Simulation summary

a-Si3N4 slab terminated by NH2 (4.3 nm⁻²) and NH (4.3 nm⁻²), trichloro(cyclopentadienyl)hafnium adsorbed on a full inhibitor layer of acetylacetone (enol) (bound by Hacac + NH2* → C5H7O2* + NH3; 3.4 per nm²), less one molecule per cell,, cell footprint 1.16 nm² by transition-state theory on r2SCAN+rVV10 (remark: not checked against measurements; one patch of a glass that a learned potential made; the slab has a lower form; with estimated vibrations) → Arrhenius activation energy for molecular desorption (250 °C) 1.02 eV, log10 of the attempt frequency for molecular desorption in s⁻¹ at 250 °C 20.7, base-10 logarithm of the rate constant for desorption of the intact molecule in s⁻¹ at 150 °C 8.6, base-10 logarithm of the rate constant for desorption of the intact molecule in s⁻¹ at 250 °C 10.9, base-10 logarithm of the rate constant for desorption of the intact molecule in s⁻¹ at 350 °C 12.5
a-SiO2 substrate with 4.1 Si-CH3 sites per square nanometre, RuO4 adsorbed, cell footprint 1.45 nm² by transition-state theory on ωB97M-V//r2SCAN+rVV10 (remark: not checked against measurements; a lower, reacted state exists; one patch of a glass that a learned potential made; the slab may have a lower form) → Arrhenius activation energy for molecular desorption (250 °C) 0.43 eV, base-10 logarithm of the rate constant for desorption of the intact molecule in s⁻¹ at 150 °C 10.1, base-10 logarithm of the rate constant for desorption of the intact molecule in s⁻¹ at 250 °C 11.1, base-10 logarithm of the rate constant for desorption of the intact molecule in s⁻¹ at 350 °C 11.7, base-10 logarithm of the rate constant for desorption of the intact molecule in s⁻¹ at 450 °C 12.2
amorphous Al2O3 with 7.2 OH per 100 Å² of surface, (dimethylamino)dimethyl(3,3,3-trifluoropropyl)silane adsorbed, cell footprint 1.11 nm² by transition-state theory on r2SCAN+rVV10 (remark: not checked against measurements; one patch of a glass that a learned potential made; the slab has a lower form) → Arrhenius activation energy for molecular desorption (250 °C) 1.29 eV, log10 of the attempt frequency for molecular desorption in s⁻¹ at 250 °C 21.0, base-10 logarithm of the rate constant for desorption of the intact molecule in s⁻¹ at 150 °C 5.6, base-10 logarithm of the rate constant for desorption of the intact molecule in s⁻¹ at 250 °C 8.6, base-10 logarithm of the rate constant for desorption of the intact molecule in s⁻¹ at 350 °C 10.5, base-10 logarithm of the rate constant for desorption of the intact molecule in s⁻¹ at 450 °C 12.0
bare Ru(0001), tetrakis(dimethylamido)titanium adsorbed on a full inhibitor layer of acetylacetone (enol) (bound by Hacac → C5H7O2* + ½ H2; 2.5 per nm²), 1.57 nm² cell by transition-state theory on rev-vdW-DF2//r2SCAN+rVV10 (remark: not checked against measurements; with estimated vibrations) → Arrhenius activation energy for molecular desorption (250 °C) 0.67 eV, base-10 logarithm of the rate constant for desorption of the intact molecule in s⁻¹ at 150 °C 10.8, base-10 logarithm of the rate constant for desorption of the intact molecule in s⁻¹ at 250 °C 12.4
bare Mo(110), 1-hexene adsorbed, 1.12 nm² cell by transition-state theory on r2SCAN+rVV10 → Arrhenius activation energy for molecular desorption (250 °C) 2.36 eV, log10 of the attempt frequency for molecular desorption in s⁻¹ at 250 °C 19.1, base-10 logarithm of the rate constant for desorption of the intact molecule in s⁻¹ at 150 °C -9.0, base-10 logarithm of the rate constant for desorption of the intact molecule in s⁻¹ at 250 °C -3.6, base-10 logarithm of the rate constant for desorption of the intact molecule in s⁻¹ at 350 °C 0.0, base-10 logarithm of the rate constant for desorption of the intact molecule in s⁻¹ at 450 °C 2.6
amorphous HfO2 with 6.7 OH per 100 Å² of surface, HfI4 adsorbed on a full inhibitor layer of acetylacetone (enol) (bound by Hacac + OH* → C5H7O2* + H2O; 3.3 per nm²), less one molecule per cell,, cell footprint 1.19 nm² by transition-state theory on r2SCAN+rVV10 (remark: not checked against measurements; one patch of a glass that a learned potential made; with estimated vibrations) → Arrhenius activation energy for molecular desorption (250 °C) 1.40 eV, log10 of the attempt frequency for molecular desorption in s⁻¹ at 250 °C 18.5, base-10 logarithm of the rate constant for desorption of the intact molecule in s⁻¹ at 150 °C 1.9, base-10 logarithm of the rate constant for desorption of the intact molecule in s⁻¹ at 250 °C 5.1, base-10 logarithm of the rate constant for desorption of the intact molecule in s⁻¹ at 350 °C 7.2
clean tungsten (110) surface, tris(dimethylamino)silane adsorbed on a full inhibitor layer of (dimethylamino)trimethylsilane (bound by SiMe3(NMe2) → SiC5H14N* + ½ H2; 2.0 per nm²), less one molecule per cell,, cell footprint 1.48 nm² by transition-state theory on rev-vdW-DF2//r2SCAN+rVV10 (remark: not checked against measurements; with estimated vibrations) → Arrhenius activation energy for molecular desorption (250 °C) 1.12 eV, base-10 logarithm of the rate constant for desorption of the intact molecule in s⁻¹ at 150 °C 7.7, base-10 logarithm of the rate constant for desorption of the intact molecule in s⁻¹ at 250 °C 10.3, base-10 logarithm of the rate constant for desorption of the intact molecule in s⁻¹ at 350 °C 12.0
TiN(111), with a full layer of O in the places of the next N, and H on one O in three, bis(cyclopentadienyl)cobalt adsorbed, 0.93 nm² cell by transition-state theory on optB88-vdW//r2SCAN+rVV10 (remark: not checked against measurements) → Arrhenius activation energy for molecular desorption (250 °C) 0.95 eV, base-10 logarithm of the rate constant for desorption of the intact molecule in s⁻¹ at 150 °C 6.4, base-10 logarithm of the rate constant for desorption of the intact molecule in s⁻¹ at 250 °C 8.6, base-10 logarithm of the rate constant for desorption of the intact molecule in s⁻¹ at 350 °C 10.0, base-10 logarithm of the rate constant for desorption of the intact molecule in s⁻¹ at 450 °C 11.1
clean copper (111) surface, tricarbonyl(trimethylenemethane)ruthenium adsorbed on a full inhibitor layer of ethanol (bound by EtOH → C2H5O* + ½ H2; 4.7 per nm²), less one molecule per cell,, cell footprint 1.48 nm² by transition-state theory on r2SCAN+rVV10 (remark: not checked against measurements; the inhibitors move aside, over an unknown barrier; with estimated vibrations) → Arrhenius activation energy for molecular desorption (250 °C) 0.49 eV, log10 of the attempt frequency for molecular desorption in s⁻¹ at 250 °C 17.6, base-10 logarithm of the rate constant for desorption of the intact molecule in s⁻¹ at 150 °C 11.7, base-10 logarithm of the rate constant for desorption of the intact molecule in s⁻¹ at 250 °C 12.8